Q: What does DFT-r2SCAN give for GaNV3 (Pm-3m)?
A: The unscreened plasma energy of the conduction electrons is 2.34 eV, the position of the lowest plasmon resonance is 15.39 eV, the solar-weighted absorptance of an optically thick sample is 46 %, the visible light transmittance of a 10 nm film is 22 % and the average interband ε₂ between 800 and 2500 nm is 34.

Q: What does r2SCAN+rVV10 give for CNbS2Ta (P3m1)?
A: The heat of formation is -1.1 eV per atom.

Task: estimate the DFT-r2SCAN result for GaNiZn2 (P63/mmc).
Answer: optical dielectric constant (real part, 633 nm) 6.8 and Im(ε) at 633 nm 21

Task: estimate the r2SCAN+U result for BiGaMnO5 (Pbam).
Answer: bulk elastic modulus 175 GPa

Task: estimate the DFT-r2SCAN result for BiGaPd2 (Pmmn).
Answer: average Pd Bader charge -0.48 e, average Ga Bader charge 0.55 e and average Bi Bader charge 0.41 e

Q: What does DFT-r2SCAN give for Al3PdY2 (P63/mmc)?
A: The zz component of the Al electric-field-gradient tensor in its principal axis system is 1.39 ×10²¹ V/m², the asymmetry parameter η of the Al EFG tensor is 0.44, the magnitude of C_Q(Al) is 4.93 MHz and the highest Al NQR frequency is 1.43 MHz.

Task: estimate the DFT-r2SCAN result for GaLa2Ni (P21/m).
Answer: DOS at the Fermi level 0.83 per eV per atom

Q: What does DFT-r2SCAN give for CaAg2Zn10 (Fmmm)?
A: The bulk elastic modulus is 82 GPa.

Q: What does DFT-r2SCAN give for AgCaF6Rh (P42nm)?
A: The zz component of the Rh electric-field-gradient tensor in its principal axis system is 2.57 ×10²¹ V/m² and the asymmetry parameter η of the Rh EFG tensor is 0.09.

Q: What does r2SCAN+rVV10 give for C16H18NO3P (P-1)?
A: The first-neighbor distance r(H–N) is 1.03 angstrom, the first-neighbor distance r(C–H) is 1.08 angstrom, the d_NN(C–C) is 1.39 angstrom, the first-neighbor distance r(C–O) is 1.39 angstrom and the first-neighbor distance r(P–O) is 1.47 angstrom.

Task: estimate the DFT-r2SCAN result for In4Ga5Bi (Pmmn).
Answer: average QTAIM atomic volume of In 24.7 Å3, average QTAIM atomic volume of Ga 20.9 Å3 and average QTAIM atomic volume of Bi 32.9 Å3

Q: What does r2SCAN+rVV10 give for Cl6HgPuRb2 (P-1)?
A: The first-neighbor distance r(Pu–Cl) is 2.58 angstrom, the first-neighbor distance r(Hg–Cl) is 3.31 angstrom and the first-neighbor distance r(Rb–Cl) is 3.32 angstrom.

Task: estimate the DFT-r2SCAN result for LaNiAuGa2 (P4/nmm).
Answer: Au 5d PDOS per atom integrated over occupied states 9.6, Au 5d-band center vs. E_F (occupied states) -4.87 eV, Ga 4s PDOS per atom integrated over occupied states 1.2, Ga 4s-band center vs. E_F (occupied states) -6.39 eV, Ga 4p PDOS per atom integrated over occupied states 2.3 and Ga 4p-band center vs. E_F (occupied states) -2.71 eV

Q: What does r2SCAN+rVV10 give for AuLa6Te2 (P-62m)?
A: The La 5d PDOS per atom integrated over occupied states is 2.3, the La 5d-band center vs. E_F (occupied states) is -1.65 eV, the La 4f PDOS per atom integrated over occupied states is 0.1, the La 4f-band center vs. E_F (occupied states) is -1.41 eV, the Au 5d PDOS per atom integrated over occupied states is 9.4 and the Au 5d-band center vs. E_F (occupied states) is -5.13 eV.

Task: estimate the DFT-r2SCAN result for Ga2LaRu2Y (P-3m1).
Answer: DOS at the Fermi level 0.61 per eV per atom

Task: estimate the DFT-r2SCAN result for In2Ta2NbSe6 (R32).
Answer: average In Bader charge 0.60 e, average Ta Bader charge 1.53 e, average Nb Bader charge 1.41 e and average Se Bader charge -0.94 e

Q: What does DFT-r2SCAN give for Au2InPd (P4/mmm)?
A: The C11 is 160 GPa, the C12 is 139 GPa, the C13 is 131 GPa, the C33 is 162 GPa, the C44 is 27.7 GPa and the C66 is 38.9 GPa.

Q: What does DFT-r2SCAN give for CaLa12Ni6 (Im-3)?
A: The asymmetry parameter η of the Ni EFG tensor is 0.36, the magnitude of C_Q(Ni) is 26.5 MHz and the highest Ni NQR frequency is 13.5 MHz.

Task: estimate the r2SCAN+rVV10 result for Cl6RbSbZn (P312).
Answer: heat of formation -1.4 eV per atom

Q: What does DFT-r2SCAN give for AlFO4S (C2/c)?
A: The average Al Bader charge is 2.64 e, the average S Bader charge is 4.17 e, the average O Bader charge is -1.48 e and the average F Bader charge is -0.89 e.

Task: estimate the DFT-r2SCAN result for Pd5HgP (P4/mmm).
Answer: DOS at the Fermi level 0.35 per eV per atom

Task: estimate the DFT-r2SCAN result for CaMnFeC2 (I-4m2).
Answer: reflectivity for light of wavelength 450 nm 35 %, reflectivity for light of wavelength 550 nm 35 %, reflectivity for light of wavelength 633 nm 41 % and reflectivity for light of wavelength 650 nm 42 %

Task: estimate the DFT-r2SCAN result for CuNbPt2 (I4/mmm).
Answer: ρλ figure of merit along the worst transport axis 23.7 ×10⁻¹⁶ Ω m²

Q: What does r2SCAN+U give for GdNi2O4 (C2/c)?
A: The heat of formation is -2.0 eV per atom.